zinc-blende boron nitride, defect pair of a vacancy on the boron sublattice and a hydrogen interstitial (V_B–H_i), charge 0, C3v symmetry, local vibrational mode: the only one, mainly a stretch of N-H / RPBE at r2SCAN's lattice / harmonic vibrational frequency 3220 cm^-1
LiMgAuSn (F-43m), cell and coordinates from the r²SCAN meta-GGA / HSE06 + Boltzmann transport with a constant mean free path (remark: the same calculation in r2SCAN missed its lab check; the lattice has imaginary phonons at 295 K in one or more functionals) / apparent carrier concentration from the magnitude of the mean Hall coefficient at 295 K 4.00 ×10²² cm⁻³ / Hall mobility per nanometre of carrier mean free path (T = 295 K) 0.518 cm²/Vs
α-aluminum(III) oxide (R-3c), copper interstitial (Cu_i), charge +3, spin 1, about S6 symmetry, nucleus: O with 4 Al at 1.84 to 2.01 Å, 4.6 Å from the atom with the most spin, mean of 6 alike / r2SCAN on HSE06 geometries (remark: in a test radical the isotropic part was over 25% off the all-electron value) / a_iso(¹⁷O) -1.03 MHz / b(¹⁷O) in A∥ = a + 2b -0.88 MHz
dissociative ionization of gaseous GaF3(CO) into GaF2(CO) + F⁺ + 2 e⁻ by electron impact / ωB97M-V//ωB97X-D3(BJ) (remark: not checked against measurements) / thermochemical reaction threshold ΔE(0 K) 22.79 eV
thermal ALD of Al3Ti on Al-terminated Al3Ti(110) from Ti(CH3)2Cp2, then AlCl3, then H2, doses: 10 Pa for 2 s then 100 Pa for 10 s then 100 Pa for 10 s, with 5 s purges / a mean-field microkinetic model on RPBE//rev-vdW-DF2 (worse than guessing on published processes) (remark: this model missed its lab check; the model has no sink for the precursor's carbon, so any that stays limits growth; saturation is unsure, as dense layers rebuild the surface; etching; that may be false, as this functional puts deposition too far uphill; the amount may depend on the film's assumed reach) / net Al GPC at 300 °C -11 atoms/nm² / net Ti GPC at 300 °C -3.8 atoms/nm² / net Al GPC at 400 °C -11 atoms/nm² / net Ti GPC at 400 °C -3.8 atoms/nm²
amorphous Al2O3 on an amorphous InGaZnO4 substrate, O atom (bonded to 3 Al at 1.78 to 1.83 Å; 5.3 Å into the amorphous Al2O3 from the interface) in a stack / r2SCAN ΔSCF on HSE06 geometries (remark: atoms' shifts narrowly missed their lab check; one small model of the interface; the band offset between the layers probably has the wrong sign) / ΔBE(O 1s) vs. the amorphous InGaZnO4 interior mean 0.61 eV
gaseous SiH2ClBr, name: bromochlorosilane / ωB97M-V//ωB97X-D3(BJ) (remark: not checked against measurements) / adiabatic electron affinity (AEA) 0.47 eV / anion VDE 2.54 eV
[Ru(H2NSO3)(H2O)5]²⁺ in aqueous solution, octahedral, doublet, ligand bound by 1 amide N; ligand, in any protonation state: sulfamate / ωB97M-V/SMD//B3LYP-D4 with no outer waters / HOMO energy -10.730 eV / LUMO eigenvalue (state may have diffuse character) -1.751 eV / gas-to-solution transfer energy (continuum solvent model) -1134.9 kJ/mol / magnitude of the dipole moment with the center of mass as origin 26.52 D
Ca-doped rock-salt MgO (4 Ca replacing Mg in 16 formula units), one SQS supercell relaxed to zero stress, P1 symmetry / r2SCAN+rVV10 (remark: not checked against measurements) / average bond length dav of Ca 2.265 Å / length of the shortest bond to any calcium atom 2.178 Å / effective number of neighbours coordinating calcium 5.9 / max. Ca displacement from ideal site 0.04 Å / average bond length dav of Mg 2.143 Å / length of the shortest bond to any magnesium atom 2.040 Å
alpha-quartz silicon(IV) oxide, boron interstitial (B_i), charge +2, spin 1/2, about C1 symmetry, nucleus: O with 1 B at 1.54 Å and 2 Si at 1.71 to 1.76 Å, 1.54 Å from the atom with the most spin / r2SCAN on HSE06 geometries (remark: this charge is never the stable one; in a test radical the isotropic part was over 25% off the all-electron value) / a_iso(¹⁷O) -38.2 MHz / b(¹⁷O) in A∥ = a + 2b -6.24 MHz
the reaction cyclo[C(CH2CH3)(SiH3)CHCHCHCH]* → cyclo[C(CH2CH3)(SiH2)CHCHCHCH]* + H* on Ni/Si-terminated NiSi(111) / harmonic transition-state theory on rev-vdW-DF2 (remark: this method missed its lab check on barriers; no saddle, as the path falls straight to the products) / log10(kf/s⁻¹) at 200 °C 11.1 / log10(kf/s⁻¹) at 300 °C 11.4 / log10(kf/s⁻¹) at 400 °C 11.6 / log10(k_rev/s⁻¹) at 300 °C, per site at unit coverages 4.0 / reactive sticking coefficient at 300 °C (log10) 0.0
the gas-phase dissociative ionization e⁻ + CH2=CF → CF⁺ + CH2 + 2 e⁻, parent molecule: 1-fluorovinyl radical / B2GP-PLYP-D3(BJ)//ωB97X-D3(BJ) (remark: not checked against measurements) / thermochemical reaction threshold ΔE(0 K) 14.54 eV
wet-chemical oxidation of the In-As bond in InAs (In(OH)2(H2O)-AsH2 cluster) by aqueous H2O2 containing H3O⁺, stepwise oxidation mechanism, with 3 additional explicit waters, etchant as a preformed complex at 1 M / ωB97M-V/C-PCM//B3LYP-D4 (remark: this method missed its lab check; includes the metal's uptake of water; the metal may hold too few waters) / product-complex free energy at 25 °C, referenced to the free reactants -348.1 kJ/mol
tetragonal (P42/nmc) ZrO2 with Cr on 6.25% of the cation sites and compensating vacancies on 1.56% of the O sites, stress-free, one quasi-random Zr30Cr2O63 cell / GGA-PBEsol (remark: not checked against measurements) / shortest cell edge in the pseudocubic setting 5.066 Å / bpc (apc ≤ bpc ≤ cpc) 5.069 Å / long-axis lattice parameter of the pseudocubic cell 5.174 Å
reaction MoH2Cp2(g) + 2 SiH2I2(g) → MoSi2(s) + CpH(g) + 5/2 C2H2(g) + 5/2 H2(g) + 4 I(g) / ωB97M-V with measured sublimation enthalpies and rev-vdW-DF2's formation energy of the solid (remark: this method missed its lab check) / reaction enthalpy at 298 K 9.38 eV
amorphous In-Ga-Zn oxide (In:Ga:Zn = 3:1:2), O atom (bonded to 4 In at 2.09 to 2.54 Å), defect-free, quenched sample 7 / LAK on r2SCAN geometries (remark: such values missed their lab check; a learned potential made the glass; the sign means little, as η is near 1) / ¹⁷O quadrupole coupling C_Q (eQV_zz/h) -2.65 MHz
aqueous substitution reaction between H3PO4 and SiF3(OB(OH)2) yielding SiF3(OP(O)(OH)2) and B(OH)3, 1 M undissociated species in pure water, implicit solvent only / r2SCAN-D4/SMD//B3LYP-D4 (remark: checked against only a few measurements) / reaction Gibbs energy ΔrG at 25 °C 9.8 kJ/mol
adsorbate-free W(100), one impact of a neutral 15 eV He atom, incident along the normal, on a line that passes 0.35 Å from W 1.5 Å below the top and 1.87 Å from W 3.1 Å below the top, slab at 0 K, depths below the host's highest atom, negative above it / r2SCAN molecular dynamics (remark: one trajectory, not a mean) / kinetic energy of the substrate at t = 0.5 fs 0.00 eV / kinetic energy of the substrate at t = 2.9 fs 0.00 eV / kinetic energy of the substrate at t = 5.4 fs 0.00 eV / kinetic energy of the substrate at t = 7.9 fs 0.00 eV / kinetic energy of the substrate at t = 10.6 fs 0.01 eV / kinetic energy of the substrate at t = 14.2 fs 0.22 eV
InF3(01-12), reaction In* + 3 F* + 2 SiH4(g) → In vacancy + InH2F(g) + 2 SiH3F(g) at a top In atom (originally bonded to 6 F), 1.17 nm² cell / ωB97M-V//r2SCAN+rVV10 (remark: r2SCAN+rVV10 missed its lab check on which materials etch) / overall reaction energy, normalised to the number of atoms removed 3.04 eV
Si40C44H60 model of a-SiC:H at 42 at% H, reaction Si-H + H2O → Si-OH + H2 of one molecule with one Si-H bond, single 1.48 Å bond chosen as typical, d(Si–H) = 1.48 Å and d(Si–C) = 1.92, 1.93, 2.03 Å at the attacked Si, leaving H coordinated to 1 Si / rev-vdW-DF2 on r2SCAN+rVV10 geometries (remark: barely checked against measurements; the glass is a bond-switching model; probably about 0.2 eV too low, to judge by coupled cluster on molecules) / energy of the transition state with respect to the separated reactants (free molecule and glass) 1.91 eV / Ea (from the molecule's lowest state next to the bond) 1.99 eV
a-HfO2 with a surface OH coverage of 6.7 per nm², reaction C2H5S* + H* → EtSH at a full inhibitor layer of ethanethiol (bound by EtSH + OH* → C2H5S* + H2O; 3.3 per nm²), slab cell with a surface area of 1.19 nm² / transition-state theory on r2SCAN+rVV10 (remark: this method missed its lab check on layers' densities and losses; one patch of a glass that a learned potential made; the reference surface relaxed to a lower form) / Arrhenius activation energy Ea,f of the forward step, T = 250 °C 0.72 eV / log10 of the forward pre-exponential factor (in s⁻¹) at 250 °C 12.6 / log10 of the forward reaction rate constant in s⁻¹, T = 250 °C 5.6 / decadic logarithm of the reverse reaction rate constant, k in s⁻¹, at 250 °C 12.5 / Arrhenius-form activation energy for release of the gaseous product from the surface at 250 °C 1.44 eV / log10 of the product desorption prefactor in s⁻¹ (250 °C) 17.3
indium monophosphide (F-43m), coherent twin boundary with (111) as the twin plane, rotational twin, free-hole concentration 10×10²⁰ cm⁻³ / LDA on r2SCAN geometries (remark: not checked against measurements) / fault energy per unit area 11.1 mJ/m²
surface dissociation step SiH2Cl2* + * → SiHCl2* + H* on Si/Ti-terminated Ti5Si3(0001) / rev-vdW-DF2 (remark: the saddle has no imaginary mode on a rigid slab; the program warned about an electronic state; it probably has a faster way to split) / length of the breaking Si-H bond in the transition state 2.19 Å / net atomic Bader charges summed over the adsorbate in the transition state -1.32 e / ZPE correction to Ea,fwd -0.06 eV
gaseous ZnPh⁻, singlet, anion of: phenylzinc / ωB97X-D3(BJ) / net Hirshfeld charge on the Zn atom -0.38 e / Hirshfeld charge on the phenyl ligand -0.62 e
the gas-phase ligand exchange PtF6 + Al(CH3)3 → Pt(CH3)F5 + Al(CH3)2F / ωB97M-V//ωB97X-D3(BJ) (remark: not checked against measurements; a species has a lower, rearranged form; strong spin-orbit coupling is left out; a species is a high-lying triplet, not what would really form) / enthalpy of reaction at 298 K -314.6 kJ/mol / Gibbs free energy of the products relative to the reactants at 100 °C and 1 bar -333.5 kJ/mol / Gibbs free energy of the products relative to the reactants at 200 °C and 1 bar -338.4 kJ/mol / Gibbs free energy of the products relative to the reactants at 300 °C and 1 bar -343.2 kJ/mol / Gibbs free energy of the products relative to the reactants at 400 °C and 1 bar -348.0 kJ/mol
reaction Ru(acac)2(CO)2(g) + 3 AlH3(N(CH3)3)(g) → Ru(s) + 3 AlH2(acac)(g) + 3/2 N(CH3)3(g) + 3/2 HCN(g) + 4 H2(g), acac: acetylacetonate / r2SCAN+rVV10//rev-vdW-DF2 (remark: this method missed its lab check, putting depositions too far uphill) / E_elec(products) − E_elec(reactants) -0.39 eV / free energy of reaction, ΔGr, at 200 °C and a partial pressure of 1 bar for each gas -5.19 eV / free energy of reaction, ΔGr, at 300 °C and a partial pressure of 1 bar for each gas -6.02 eV / free energy of reaction, ΔGr, at 400 °C and a partial pressure of 1 bar for each gas -6.86 eV
a-InGaZnO4 obtained at a quenching rate of 270 K ps⁻¹, Ga atom (bonded to 5 O at 1.91 to 1.98 Å), melt-quench model no. 5, without defects / HSE06 on r2SCAN geometries (remark: such values missed their lab check; a learned potential made the glass) / C_Q(⁷¹Ga) 20.9 MHz
gas-phase dissociation MoCpH → MoCp + H / ωB97M-V//ωB97X-D3(BJ) (remark: not checked against measurements; a ground state's spin is unsure) / bond dissociation energy at 0 K 3.12 eV
the aqueous cleavage of the Ta-O bond of TaO(OH)2-OTaO(OH)2 (a cluster model of Ta2O5) by water, 3 further explicit waters, in pure water, hydrolysis / ωB97M-V/SMD//B3LYP-D4 (remark: this method missed its lab check; the metal has fewer neighbors than in many solids, so may react far more easily than its film; the metal may hold too few waters; ωB97M-V's barriers on metals are below measured ones; forms with a further bridge, which can be much lower, were left out) / in vacuo electronic energy contribution to the free energy of activation at 25 °C 85.2 kJ/mol / continuum solvation term of the activation Gibbs energy ΔG‡ at 25 °C -20.2 kJ/mol / zero-point correction to the Gibbs free energy barrier at 25 °C -1.4 kJ/mol / thermal enthalpy term ΔH‡_therm of the Gibbs energy of activation at 25 °C -0.5 kJ/mol / -TΔS term in the Gibbs free energy barrier at 25 °C -0.6 kJ/mol
gaseous SnF4(PMe3), name: tetrafluoro(trimethylphosphine)tin / ωB97X-D3(BJ) / smallest tin–fluorine internuclear separation (central atom to ligand) 1.898 Å / longest Sn(center)–F(ligand) distance 1.936 Å / tin–phosphorus distance 2.533 Å / smallest fluorine–tin–fluorine angle 96 degrees / maximum F–Sn–F valence angle 119 degrees / minimum bond angle θ(F–Sn–P) 84 degrees
reaction SiCl* → Cl* + Si* on Si-terminated CoSi2(111) / optB88-vdW//rev-vdW-DF2 (remark: not checked against measurements) / reaction energy E_rxn, non-interacting separate adsorbates 0.25 eV
cyclo[CH2CH2CH2CH2CHCH] adsorbed on Pt(111) / optB88-vdW//rev-vdW-DF2 (remark: the same calculation in rev-vdW-DF2 missed its lab check) / E_ads (negative if bound) -1.52 eV / ΔE_form (ref. CH4(g) and H2(g)) 3.70 eV